Computed values

initially clean Mo(110) with 10.7 F atoms added per nm², recoil ejection of F from the surface, 0.84 nm² slab at 0 K, outermost F with 2 bonds to substrate Mo, launched at 5.576 eV along the outward normal, single run
functional: r²SCAN molecular dynamics
force pulling the F back (at 7.44 fs): 3.31 eV/Å
force pulling the F back (at 16.38 fs): 2.69 eV/Å
force pulling the F back (at 25.77 fs): 1.81 eV/Å
force pulling the F back (at 40.13 fs): 0.81 eV/Å
force pulling the F back (at 57.38 fs): 0.20 eV/Å